{"formula": "AuBe", "sg": "Pm-3m", "xc": "DFT-PBE", "density [g/cm³]": 13.16, "energy above competing phases [meV/atom]": 24, "cohesive energy [eV/atom]": 3.51, "states at Fermi level [per eV per atom]": 0.24}
{"formula": "trigonal Ti2Nb4O2N5", "sg": "#164", "xc": "DFT-r2SCAN", "density [g/cm³]": 6.78, "energy above competing phases [meV/atom]": 54, "cohesive energy [eV/atom]": 6.81, "states at Fermi level [per eV per atom]": 0.35}
{"formula": "PbFCl-type calcium hydride chloride", "sg": "#129", "xc": "DFT-r2SCAN", "density [g/cm³]": 2.54, "energy above competing phases [meV/atom]": -31, "cohesive energy [eV/atom]": 3.65, "experiment": "density 2.45 g/cm³ (PbClF type, 298 K)"}
{"formula": "tetragonal potassium zinc arsenide (KZnAs)", "sg": "#129", "xc": "r²SCAN+rVV10", "density [g/cm³]": 4.20, "cohesive energy [eV/atom]": 2.45}
{"formula": "tetragonal lithium nickel phosphide (LiNi2P2)", "sg": "#139", "xc": "DFT-PBE", "density [g/cm³]": 4.72, "energy above competing phases [meV/atom]": -12, "cohesive energy [eV/atom]": 4.24, "states at Fermi level [per eV per atom]": 0.51}
{"formula": "rhombohedral Ba3Pd8 intermetallic", "sg": "#160", "xc": "DFT-r2SCAN", "density [g/cm³]": 8.77, "cohesive energy [eV/atom]": 4.03, "states at Fermi level [per eV per atom]": 0.74}
{"formula": "orthorhombic CsLi2(NH2)3", "sg": "#63", "xc": "r²SCAN+rVV10", "density [g/cm³]": 2.55, "energy above competing phases [meV/atom]": 0, "cohesive energy [eV/atom]": 3.26}
{"formula": "monoclinic samarium bismuth oxide (Sm2Bi4O9)", "sg": "#3", "xc": "DFT-r2SCAN", "density [g/cm³]": 8.15, "energy above competing phases [meV/atom]": 9}
{"formula": "tetragonal Tb5Ni2Tl intermetallic", "sg": "#140", "xc": "DFT-r2SCAN", "density [g/cm³]": 9.42, "energy above competing phases [meV/atom]": 27, "states at Fermi level [per eV per atom]": 0.96}
{"formula": "tetragonal strontium beryllium nitride (SrBe2N2)", "sg": "#140", "xc": "r²SCAN+rVV10", "density [g/cm³]": 3.78, "energy above competing phases [meV/atom]": -121, "cohesive energy [eV/atom]": 5.13}
{"formula": "hexagonal potassium magnesium oxide (K6MgO4)", "sg": "#186", "xc": "DFT-r2SCAN", "density [g/cm³]": 2.64, "energy above competing phases [meV/atom]": -16, "cohesive energy [eV/atom]": 3.16}
{"formula": "Nb2TcRhAs2", "sg": "Pmc21", "xc": "DFT-r2SCAN", "density [g/cm³]": 9.58, "energy above competing phases [meV/atom]": 51, "cohesive energy [eV/atom]": 5.61, "states at Fermi level [per eV per atom]": 0.29}